Computed values

According to GFN1-xTB (tight binding), hcp tin (P6_3/mmc, No. 194) has an E − E(diamond structure) of -1186 meV/atom.